Calculated properties

* AlWO5 (P-1): r2SCAN+rVV10 ρ_calc 6.61 g/cm^3, E_hull (compound itself excluded from the hull) 86 meV/atom, cohesion energy 6.22 eV/atom
* MnFeSe2I (C2/m): r2SCAN+rVV10 E_hull (compound itself excluded from the hull) 75 meV/atom, cohesion energy 3.60 eV/atom
* Ba2V5As5 (I4/m): GGA-PBEsol shear modulus μ 31 GPa, Young's modulus 80 GPa
* La5Si3O (I4/mcm): r²SCAN total magnetic moment per atom 0.12 μB per atom
* La2Fe4AlSi3 (Amm2), no spin: r²SCAN E_form -0.28 eV/atom
* Fe4Sc2O9 (R-3c): r2SCAN+U bulk modulus B 187 GPa
* chromous sulfide (P63/mmc): r²SCAN shear modulus μ 46 GPa, Young's modulus 118 GPa
* CuW2O6 (P-1): r²SCAN V/N 13.1 A^3/atom
* CaHgGe (Pnma), (112)-oriented surface: r2SCAN+rVV10 work function Φ 3.86 eV
* Co2NbSn (I4/mmm), (112)-oriented surface: GGA-PBEsol work function Φ 4.46 eV
* Cs3RbCr3GeBr6Cl6 (R-3m): HSE calculated band gap 1.55 eV
* BaAu (Fm-3m): r²SCAN total magnetic moment per atom 0.00 μB per atom